formula; space group; case; theory; remark; result
Cu2AlGaO4; P-3m1, trigonal; superlattice, 1/1 stacking; HSE06 hybrid DFT; -; formation energy -1.80 eV atom⁻¹
Ag4Au2InSn; P3m1, trigonal; superlattice, 2/2 stacking; DFT-LDA; -; cell volume per atom 18.1 Å³ per atom
Mg2PtCu3; R-3m, rhombohedral; -; EAM (force field); doubtful: it relaxed to a cell whose proportions differ from the given one's by over 8%; cell volume per atom 15.5 Å³ per atom
YZn2Ga2; P4/nmm, tetragonal; -; SCAN; -; electronic density of states near the Fermi level (within about 0.4 eV) 0.241 states/eV per atom